Calculated properties

Within DFT (r2SCAN), an O atom (bonded to 1 Ga and 2 Zn; 2.59 Å from the defect) at interstitial H (charge -1; as a hydroxyl; nearest metals Ga at 2.3 Å, Zn at 2.6 Å, Ga at 2.7 Å, Zn at 2.9 Å and Zn at 3.3 Å) in amorphous In-Ga-Zn oxide (In:Ga:Zn = 1:3:2) (remark: such values missed their lab check; a learned potential made the glass; metals trap two of the electrons, and in HSE06 such forms are almost never as stable as charge +1) is found to have a C_Q (e²qQ/h) of ¹⁷O of 5.01 MHz and an asymmetry parameter of the nuclear quadrupole interaction of 0.79. An O atom (bonded to 1 In, 1 Ga and 1 Zn; 3.00 Å from the defect) at an O vacancy holding two H (charge +2; as one H on metal and a hydroxyl; the missing O was bonded to 1 In and 3 Zn; nearest metals Zn at 1.9 Å, In at 1.9 Å, Zn at 2.0 Å, Zn at 3.1 Å and Zn at 3.2 Å) in low-density a-InGaZnO4 model with ρ = 4.75 g·cm⁻³ was studied in DFT (r2SCAN) (remark: such values missed their lab check; a learned potential made the glass), where its C_Q (e²qQ/h) of ¹⁷O equals 4.44 MHz and its asymmetry parameter of the nuclear quadrupole interaction equals 0.71. Within DFT (r2SCAN), an O atom (bonded to 3 In; 2.65 Å from the defect) at an O vacancy (charge +2; the missing O was bonded to 3 In and 1 Ga; nearest metals Ga at 1.9 Å, In at 2.3 Å, In at 2.5 Å, In at 2.5 Å and In at 3.4 Å) in a-InGaO (In:Ga = 3:1) (remark: such values missed their lab check; a learned potential made the glass; includes a lasting rearrangement of the glass) is found to have a C_Q (e²qQ/h) of ¹⁷O of 5.04 MHz and an asymmetry parameter of the nuclear quadrupole interaction of 0.47. Within LAK on r2SCAN geometries, an O atom (bonded to 1 In and 3 Zn; 2.93 Å from the defect) at an O vacancy (charge +2; the missing O was bonded to 1 In and 3 Zn; nearest metals In at 2.3 Å, Zn at 2.4 Å, Zn at 2.5 Å, Zn at 2.7 Å and Zn at 3.3 Å) in amorphous In-Zn oxide (In:Zn = 1:2) (remark: such values missed their lab check; a learned potential made the glass) is found to have a C_Q (e²qQ/h) of ¹⁷O of -1.80 MHz. Within HSE06 on r2SCAN geometries, an O atom (bonded to 3 In and 1 Zn; 3.37 Å from the defect) at an O vacancy holding one H (charge +1; as H on metal; the missing O was bonded to 1 In and 3 Zn; nearest metals In at 2.0 Å, Zn at 2.1 Å, Zn at 2.2 Å, Zn at 2.7 Å and Zn at 3.2 Å) in non-crystalline In–Ga–Zn oxide with [In]:[Ga]:[Zn] = 3:1:1 (remark: such values missed their lab check; a learned potential made the glass) is found to have a C_Q (e²qQ/h) of ¹⁷O of 2.62 MHz. An O atom (bonded to 1 In, 2 Ga and 1 Zn; 3.56 Å from the defect) at an O vacancy holding two H (charge +2; as one H on metal and a hydroxyl; the missing O was bonded to 1 In and 3 Zn; nearest metals Zn at 1.9 Å, Zn at 2.0 Å, Zn at 2.4 Å, In at 2.6 Å and Ga at 3.1 Å) in non-crystalline In–Ga–Zn oxide with [In]:[Ga]:[Zn] = 1:1:4 was studied in LAK on r2SCAN geometries (remark: such values missed their lab check; a learned potential made the glass), where its C_Q (e²qQ/h) of ¹⁷O equals -2.16 MHz. An O atom (bonded to 2 In and 2 Zn; 3.61 Å from the defect) at an O vacancy (charge +2; the missing O was bonded to 2 In and 2 Zn; nearest metals Zn at 1.9 Å, In at 2.2 Å, In at 2.3 Å, Zn at 2.5 Å and In at 3.6 Å) in amorphous In-Ga-Zn oxide (In:Ga:Zn = 3:1:2) was studied in LAK on r2SCAN geometries (remark: such values missed their lab check; a learned potential made the glass), where its C_Q (e²qQ/h) of ¹⁷O equals -2.83 MHz. An O atom (bonded to 3 Ga; 3.10 Å from the defect) at an O vacancy holding two H (charge +2; as one H on metal and a hydroxyl; the missing O was bonded to 4 Ga; nearest metals Ga at 1.8 Å, Ga at 2.1 Å, Ga at 2.2 Å, Ga at 2.4 Å and Ga at 3.3 Å) in am-Ga2O3 was studied in HSE06 on r2SCAN geometries (remark: such values missed their lab check; a learned potential made the glass), where its C_Q (e²qQ/h) of ¹⁷O equals 5.85 MHz. Within LAK on r2SCAN geometries, an O atom (bonded to 3 In; 3.46 Å from the defect) at an O vacancy (charge +2; the missing O was bonded to 3 In; nearest metals In at 2.1 Å, In at 2.3 Å, In at 2.5 Å, In at 2.9 Å and In at 3.4 Å) in non-crystalline In–Ga–Zn oxide with [In]:[Ga]:[Zn] = 10:1:1 (remark: such values missed their lab check; a learned potential made the glass) is found to have a C_Q (e²qQ/h) of ¹⁷O of 5.02 MHz. An O atom (bonded to 3 Zn; 3.30 Å from the defect) at an O vacancy holding one H (charge -1; as H on metal; the missing O was bonded to 2 In and 2 Zn; nearest metals In at 2.2 Å, In at 2.2 Å, Zn at 2.5 Å, Zn at 2.9 Å and Zn at 3.0 Å) in non-crystalline In–Ga–Zn oxide with [In]:[Ga]:[Zn] = 2:1:2 was studied in LAK on r2SCAN geometries (remark: such values missed their lab check; a learned potential made the glass; it may ionize in a larger cell; metals trap two of the electrons, and in HSE06 such forms are almost never as stable as charge +1; includes a lasting rearrangement of the glass), where its C_Q (e²qQ/h) of ¹⁷O equals 4.78 MHz. An O atom (bonded to 2 Ga and 1 Zn; 3.97 Å from the defect) at interstitial H (charge +1; as a hydroxyl; nearest metals Zn at 2.4 Å, Zn at 2.5 Å, Zn at 2.6 Å, Zn at 2.8 Å and Zn at 2.9 Å) in non-crystalline In–Ga–Zn oxide with [In]:[Ga]:[Zn] = 1:3:6 was studied in DFT (r2SCAN) (remark: such values missed their lab check; a learned potential made the glass; includes a lasting rearrangement of the glass), where its C_Q (e²qQ/h) of ¹⁷O equals 5.05 MHz and its asymmetry parameter of the nuclear quadrupole interaction equals 0.36. An O atom (bonded to 3 Ga; 3.25 Å from the defect) at an O vacancy holding two H (charge 0; as two H on metals; the missing O was bonded to 3 Ga; nearest metals Ga at 2.0 Å, Ga at 2.0 Å, Ga at 2.5 Å, Ga at 3.2 Å and Ga at 3.6 Å) in a-InGaO (In:Ga = 1:5) was studied in HSE06 on r2SCAN geometries (remark: such values missed their lab check; a learned potential made the glass), where its C_Q (e²qQ/h) of ¹⁷O equals 4.12 MHz. An O atom (bonded to 1 In and 2 Ga; 3.60 Å from the defect) at an O vacancy (charge 0; the missing O was bonded to 2 In and 1 Ga; nearest metals Ga at 1.5 Å, In at 1.7 Å, In at 2.7 Å, Ga at 3.1 Å and Ga at 3.2 Å) in a-InGaO (In:Ga = 1:1) was studied in LAK on r2SCAN geometries (remark: such values missed their lab check; a learned potential made the glass), where its C_Q (e²qQ/h) of ¹⁷O equals 4.33 MHz. An O atom (bonded to 3 Zn; 2.87 Å from the defect) at interstitial H (charge +1; as a hydroxyl; nearest metals Ga at 2.4 Å, Zn at 2.4 Å, Zn at 2.4 Å, Zn at 2.7 Å and Zn at 2.9 Å) in amorphous Ga-Zn oxide (Ga:Zn = 1:2) was studied in HSE06 on r2SCAN geometries (remark: such values missed their lab check; a learned potential made the glass; includes a lasting rearrangement of the glass), where its C_Q (e²qQ/h) of ¹⁷O equals 5.10 MHz. An O atom (bonded to 2 In and 1 Ga; 3.73 Å from the defect) at interstitial H (charge -1; as a hydroxyl; nearest metals Ga at 2.3 Å, In at 2.7 Å, Ga at 2.9 Å, In at 2.9 Å and Ga at 2.9 Å) in non-crystalline In–Ga–Zn oxide with [In]:[Ga]:[Zn] = 2:2:1 was studied in LAK on r2SCAN geometries (remark: such values missed their lab check; a learned potential made the glass; metals trap two of the electrons, and in HSE06 such forms are almost never as stable as charge +1), where its C_Q (e²qQ/h) of ¹⁷O equals 4.21 MHz. An O atom (bonded to 2 In and 1 Zn; 2.77 Å from the defect) at an O vacancy holding one H (charge +1; as H on metal; the missing O was bonded to 2 In and 1 Ga; nearest metals In at 2.1 Å, In at 2.4 Å, Zn at 2.6 Å, Ga at 2.7 Å and Zn at 3.1 Å) in non-crystalline In–Ga–Zn oxide with [In]:[Ga]:[Zn] = 2:1:1 was studied in DFT (r2SCAN) (remark: such values missed their lab check; a learned potential made the glass), where its C_Q (e²qQ/h) of ¹⁷O equals 4.81 MHz and its asymmetry parameter of the nuclear quadrupole interaction equals 0.46. Within HSE06 on r2SCAN geometries, an O atom (bonded to 3 In at 2.03 to 2.10 Å) in am-In2O3 (quenched sample no. 2, free of defects) (remark: such values missed their lab check; a learned potential made the glass) is found to have a C_Q (e²qQ/h) of ¹⁷O of 6.28 MHz. An O atom (bonded to 2 Ga and 1 Zn; 2.66 Å from the defect) at interstitial H (charge -1; as H on metal; nearest metals Ga at 1.5 Å, Zn at 1.7 Å, Ga at 2.9 Å, Ga at 3.3 Å and Ga at 3.4 Å) in amorphous In-Ga-Zn oxide (In:Ga:Zn = 1:4:1) was studied in HSE06 on r2SCAN geometries (remark: such values missed their lab check; a learned potential made the glass; usually not the lowest form at this charge), where its C_Q (e²qQ/h) of ¹⁷O equals 4.79 MHz. Within HSE06 on r2SCAN geometries, an O atom (bonded to 3 Ga at 1.84 to 1.88 Å) in a-GaZnO (Ga:Zn = 2:1) (quenched sample no. 1, free of defects) (remark: such values missed their lab check; a learned potential made the glass) is found to have a C_Q (e²qQ/h) of ¹⁷O of 5.82 MHz. Within DFT (r2SCAN), an O atom (bonded to 1 In, 1 Ga and 1 Zn at 1.83 to 2.22 Å) in non-crystalline In–Ga–Zn oxide with [In]:[Ga]:[Zn] = 3:2:1 (quenched sample no. 1, free of defects) (remark: such values missed their lab check; a learned potential made the glass) is found to have a C_Q (e²qQ/h) of ¹⁷O of 5.62 MHz and an asymmetry parameter of the nuclear quadrupole interaction of 0.63. Within DFT (r2SCAN), an O atom (bonded to 3 Ga; 2.77 Å from the defect) at interstitial H (charge -1; as a hydroxyl; nearest metals Ga at 2.4 Å, Ga at 2.6 Å, Ga at 2.6 Å, Ga at 2.8 Å and Zn at 2.8 Å) in amorphous Ga-Zn oxide (Ga:Zn = 5:1) (remark: such values missed their lab check; a learned potential made the glass; it may ionize in a larger cell; metals trap two of the electrons, and in HSE06 such forms are almost never as stable as charge +1; includes a lasting rearrangement of the glass; the sign means little, as η is near 1) is found to have a C_Q (e²qQ/h) of ¹⁷O of 3.76 MHz and an asymmetry parameter of the nuclear quadrupole interaction of 0.90. An O atom (bonded to 2 In and 2 Zn; 2.72 Å from the defect) at interstitial H (charge -1; as H on metal; nearest metals Zn at 1.7 Å, Zn at 1.7 Å, In at 2.6 Å, Zn at 2.8 Å and Zn at 3.0 Å) in a-InZnO (In:Zn = 1:3) was studied in LAK on r2SCAN geometries (remark: such values missed their lab check; a learned potential made the glass; usually not the lowest form at this charge; includes a lasting rearrangement of the glass), where its C_Q (e²qQ/h) of ¹⁷O equals 2.98 MHz. An O atom (bonded to 2 In and 1 Zn at 1.89 to 2.11 Å) in amorphous In-Ga-Zn oxide (In:Ga:Zn = 5:1:6) (defect-free, quenched sample 1) was studied in DFT (r2SCAN) (remark: such values missed their lab check; a learned potential made the glass), where its C_Q (e²qQ/h) of ¹⁷O equals 4.45 MHz and its asymmetry parameter of the nuclear quadrupole interaction equals 0.61. Within LAK on r2SCAN geometries, an O atom (bonded to 4 In; to 3 In without the defect; 3.86 Å from the defect) at an O vacancy (charge 0; the missing O was bonded to 1 In and 2 Ga; nearest metals Ga at 2.0 Å, In at 2.1 Å, Ga at 2.3 Å, In at 2.4 Å and In at 3.2 Å) in a-InGaO (In:Ga = 2:1) (remark: such values missed their lab check; a learned potential made the glass; the sign means little, as η is near 1) is found to have a C_Q (e²qQ/h) of ¹⁷O of 1.43 MHz. Within HSE06 on r2SCAN geometries, an O atom (bonded to 2 In and 2 Zn; 3.98 Å from the defect) at an O vacancy holding two H (charge +2; as one H on metal and a hydroxyl; the missing O was bonded to 2 In and 2 Zn; nearest metals In at 2.0 Å, Zn at 2.1 Å, In at 2.7 Å, Zn at 3.3 Å and Zn at 3.4 Å) in a-InZnO (In:Zn = 2:1) (remark: such values missed their lab check; a learned potential made the glass) is found to have a C_Q (e²qQ/h) of ¹⁷O of 1.97 MHz. An O atom (bonded to 1 In and 3 Zn; 3.97 Å from the defect) at an O vacancy holding one H (charge +1; as H on metal; the missing O was bonded to 2 In and 2 Zn; nearest metals In at 1.9 Å, Zn at 1.9 Å, In at 2.4 Å, Zn at 2.4 Å and Zn at 3.7 Å) in non-crystalline In–Ga–Zn oxide with [In]:[Ga]:[Zn] = 2:1:3 was studied in LAK on r2SCAN geometries (remark: such values missed their lab check; a learned potential made the glass), where its C_Q (e²qQ/h) of ¹⁷O equals -1.77 MHz. Within DFT (r2SCAN), an O atom (bonded to 3 In; 2.73 Å from the defect) at interstitial H (charge -1; as H on metal; nearest metals Zn at 1.6 Å, In at 1.9 Å, In at 2.9 Å, Zn at 3.1 Å and In at 3.5 Å) in a-InZnO (In:Zn = 5:1) (remark: such values missed their lab check; a learned potential made the glass; usually not the lowest form at this charge) is found to have a C_Q (e²qQ/h) of ¹⁷O of 3.38 MHz and an asymmetry parameter of the nuclear quadrupole interaction of 0.83.